Computed values

HSE06 run on monoclinic HfO2 (space group P21/c), interstitial B, net spin 1 μB at charge 0 and 0 μB at charge -1 (remark: one charge is never the lowest (negative U); such values missed their lab check) finished: Franck–Condon energy EFC in final charge state 0, from the ground-state geometry of initial charge state -1 = 1.55 eV, Franck–Condon energy EFC in final charge state -1, from the ground-state geometry of initial charge state 0 = 1.18 eV
DD-r2SCAN run on bixbyite In2O3 (space group Ia-3), vacancy of O next to a vacancy of O, net spin 1 μB at charge +3 and 0 μB at charge +2, in a metastable form at charge +3 (remark: one charge is never the lowest (negative U); the pair isn't bound at some charges; such values missed their lab check) finished: Franck–Condon energy EFC in final charge state +3, from the ground-state geometry of initial charge state +2 = 0.76 eV, SHR in charge state +3, from the geometry of charge state +2 = 28, ħΩ (charge +3, +3/+2 configuration coordinate) = 22 meV, Franck–Condon energy EFC in final charge state +2, from the ground-state geometry of initial charge state +3 = 0.67 eV, SHR in charge state +2, from the geometry of charge state +3 = 25, ħΩ (charge +2, +3/+2 configuration coordinate) = 21 meV
r²SCAN run on low quartz (SiO2), complex of Hf substituting for Si and a missing O atom, net magnetization 0 μB (q = +2), 1 μB (q = +1), metastable geometry for q = +1 (remark: it has rearranged away from the named sites; one charge is never the lowest (negative U); an unsure charge correction; from an extrapolated curve; such values missed their lab check) finished: Franck–Condon energy EFC in final charge state +1, from the ground-state geometry of initial charge state +2 = 2.11 eV
DD-r2SCAN run on zinc-blende SiGe, missing Ge atom, chemically ordered alloy, total spin moment of 0 μ_B in the 0 charge state and 1 μ_B in the -1 charge state (remark: the same atoms are lower as another defect; the spin is unsure; such values missed their lab check) finished: Franck–Condon energy EFC in final charge state 0, from the ground-state geometry of initial charge state -1 = 0.13 eV, SHR in charge state 0, from the geometry of charge state -1 = 13, ħΩ (charge 0, 0/-1 configuration coordinate) = 10 meV, Franck–Condon energy EFC in final charge state -1, from the ground-state geometry of initial charge state 0 = 0.17 eV, SHR in charge state -1, from the geometry of charge state 0 = 15, ħΩ (charge -1, 0/-1 configuration coordinate) = 12 meV
HSE06 run on alpha-Ge, substitutional Rh, net spin moment: 1 μB for charge 0, 0 μB for charge -1 (remark: such values missed their lab check) finished: Franck–Condon energy EFC in final charge state 0, from the ground-state geometry of initial charge state -1 = 0.18 eV, SHR in charge state 0, from the geometry of charge state -1 = 17, ħΩ (charge 0, 0/-1 configuration coordinate) = 11 meV, Franck–Condon energy EFC in final charge state -1, from the ground-state geometry of initial charge state 0 = 0.19 eV, SHR in charge state -1, from the geometry of charge state 0 = 17, ħΩ (charge -1, 0/-1 configuration coordinate) = 11 meV
r²SCAN run on monoclinic Ga2O3, As substituting for O, O site surrounded by 3 Ga atoms averaging 1.91 Å away, m_tot(q = +1) = 0 μB, m_tot(q = 0) = 1 μB, q = +1 not in its ground-state configuration (remark: a lower electronic state was found; one charge is never the lowest (negative U); from an extrapolated curve; such values missed their lab check) finished: Franck–Condon energy EFC in final charge state 0, from the ground-state geometry of initial charge state +1 = 1.96 eV
r²SCAN run on wurtzite ZnO (space group P6_3mc), Pd substituting for Zn, net spin moment: 2 μB for charge +2, 3 μB for charge +1 (remark: a lower electronic state was found; one charge would lose its carrier to a band; from an extrapolated curve; such values missed their lab check) finished: Franck–Condon energy EFC in final charge state +2, from the ground-state geometry of initial charge state +1 = 1.29 eV
r²SCAN run on corundum (Al2O3), Ca substituting for Al, net spin moment: 2 μB for charge +1, 1 μB for charge 0 (remark: from an extrapolated curve; such values missed their lab check) finished: Franck–Condon energy EFC in final charge state +1, from the ground-state geometry of initial charge state 0 = 0.52 eV, SHR in charge state +1, from the geometry of charge state 0 = 7.1
DD-r2SCAN run on β-Si3N4 (space group P6_3/m), Ge substituting for N, N site surrounded by 3 Si atoms averaging 1.74 Å away, m_tot(q = 0) = 1 μB, m_tot(q = -1) = 0 μB, q = 0 not in its ground-state configuration (remark: one charge is never the lowest (negative U); it has rearranged away from the named sites; such values missed their lab check) finished: Franck–Condon energy EFC in final charge state 0, from the ground-state geometry of initial charge state -1 = 1.15 eV, Franck–Condon energy EFC in final charge state -1, from the ground-state geometry of initial charge state 0 = 1.36 eV
r²SCAN run on monoclinic ZrO2, W substituting for Zr, net spin moment: 2 μB for charge 0, 3 μB for charge -1 (remark: from an extrapolated curve; such values missed their lab check) finished: Franck–Condon energy EFC in final charge state -1, from the ground-state geometry of initial charge state 0 = 0.95 eV, SHR in charge state -1, from the geometry of charge state 0 = 33
DD-r2SCAN run on ZnGaInO4 (space group P2/m), Mn substituting for Ga, cation-ordered structure, total magnetic moment 3 μB for q = +1 and 4 μB for q = 0 (remark: such values missed their lab check) finished: Franck–Condon energy EFC in final charge state +1, from the ground-state geometry of initial charge state 0 = 1.16 eV, SHR in charge state +1, from the geometry of charge state 0 = 32, ħΩ (charge +1, +1/0 configuration coordinate) = 32 meV, Franck–Condon energy EFC in final charge state 0, from the ground-state geometry of initial charge state +1 = 1.44 eV, SHR in charge state 0, from the geometry of charge state +1 = 40, ħΩ (charge 0, +1/0 configuration coordinate) = 32 meV
r²SCAN run on wurtzite GaN (space group P63mc), Cu on Ga's site, net spin 2 μB at charge 0 and 1 μB at charge -1 (remark: such values missed their lab check) finished: Franck–Condon energy EFC in final charge state 0, from the ground-state geometry of initial charge state -1 = 0.35 eV, SHR in charge state 0, from the geometry of charge state -1 = 7.2, ħΩ (charge 0, 0/-1 configuration coordinate) = 36 meV, Franck–Condon energy EFC in final charge state -1, from the ground-state geometry of initial charge state 0 = 0.37 eV, SHR in charge state -1, from the geometry of charge state 0 = 7.5, ħΩ (charge -1, 0/-1 configuration coordinate) = 38 meV